Simulation summary

With HSE06, we obtain for substitutional O on the As site in GaAs (charge 0, spin 1/2, about C3v symmetry, nucleus: As with 4 Ga at 2.45 to 2.46 Å, 6.21 Å from the atom with the most spin, mean of 3 alike) (remark: this charge is never the stable one; the isotropic part lacks core polarization; in a test radical the isotropic part was over 25% off the all-electron value) a ⁷⁵As isotropic hyperfine coupling constant a_iso of 52.7 MHz and a ⁷⁵As dipolar hyperfine coupling A_dip (A∥ = A_iso + 2A_dip) of 5.44 MHz.

Calculations on the gas-phase addition MoO2F2 + SiH2Cl2 → MoO(SiH2ClO)ClF2 with ωB97M-V//ωB97X-D3(BJ) (remark: not checked against measurements) yield a heat of reaction ΔH at 298 K of -46.6 kJ/mol, a Gibbs free energy change for the reaction at 100 °C and 1 bar of 16.7 kJ/mol, a Gibbs free energy change for the reaction at 200 °C and 1 bar of 34.6 kJ/mol, a Gibbs free energy change for the reaction at 300 °C and 1 bar of 52.4 kJ/mol and a Gibbs free energy change for the reaction at 400 °C and 1 bar of 70.1 kJ/mol.

With r²SCAN+rVV10, we obtain for BCl3 on the bare molybdenum (110) surface (coverage 0.89 per nm², reacted: split into BCl (on Mo) and 2 × Cl (on Mo), 2 B-Cl bonds opened) (remark: this method missed its lab check; other products may be lower) a reactive chemisorption energy, gas-phase reference (negative = exothermic) of -4.83 eV.

Calculations on Si2Cl6* → 2 SiCl3* on the Si-terminated PtSi(011) surface (b < a < c) with rev-vdW-DF2 (remark: not checked against measurements) yield an energy of reaction with all species adsorbed separately of -1.73 eV.

Calculations on the gas-phase reaction ZnEt2(NMe3) → ZnEt2 + NMe3 with a collision-limit estimate on ωB97M-V//PBE0-D3(BJ) (remark: not checked against measurements; at the collision or kT/h limit) yield a maximum possible log10 k∞ at 200 °C, k∞ in s⁻¹ of 13.0.

With scalar-relativistic Hartree-Fock, we obtain for an isolated neutral He–Ni atom pair (lowest electronic state found, head-on collision, vs. center-of-mass energy) (remark: not checked against measurements) a r_min(E = 1 eV) of 1.878 Å, a r_min(E = 3 eV) of 1.374 Å, a r_min(E = 10 eV) of 1.027 Å, a r_min(E = 30 eV) of 0.774 Å, a r_min(E = 100 eV) of 0.532 Å and a r_min(E = 300 eV) of 0.3622 Å.

Calculations on the O vacancy in β-Ga2O3 (fourfold O site, neutral, 1e20 defects/cm³, axes b < c < a) with PBEsol (partly with r²SCAN force constants) + T-matrix and Boltzmann transport (remark: the same calculation in r2SCAN missed its lab check; a lower structure may have been missed; this charge state may not be the stable one) yield a κ_L along a at 300 K of 10.4 W/mK, a lattice thermal conductivity along the b axis at 300 K of 17.2 W/mK and a lattice contribution to the thermal conductivity normal to both the a and b axes at 300 K of 14.0 W/mK.

Calculations on paired Al and Ta vacancies in TaAl3 (space group I4/mmm, tetragonal) (D0_22 structure) with PBEsol + transition-state theory with r²SCAN vibrations (remark: the same calculation in r2SCAN missed its lab check on diffusion in compounds; a lower path may exist) yield a log10 of the defect diffusion coefficient along the c axis in cm²/s at 300 °C of -30.3.

Calculations on the gas-phase ion-pair formation e⁻ + WOF → WF⁺ + O⁻ + e⁻ with r²SCAN-D4//ωB97X-D3(BJ) (remark: not checked against measurements) yield an E_th (thermochemical, 0 K) of 14.43 eV.

Calculations on the unimolecular gas-phase decomposition of Ru(C4H6)(CO)3 to Ru(C4H6)(CO)2 + CO (ligand: butadiene) with r²SCAN-D4//ωB97X-D3(BJ) (remark: not checked against measurements) yield a bond cleavage energy at 0 K of 1.87 eV.

With ωB97M-V//ωB97X-D3(BJ), we obtain for gaseous ZrCpF (name: (cyclopentadienyl)fluorozirconium) a cation energy change on optimisation from the neutral molecule's geometry of -0.07 eV.

Calculations on H_i in a-In-Ga-Zn-O (In:Ga:Zn = 3:2:1) with HSE06 (remark: a learned potential made the glass; not checked against measurements) yield a standard deviation over sites of the lowest single-hop barrier for proton transfer to another O, charge +1 of 0.29 eV.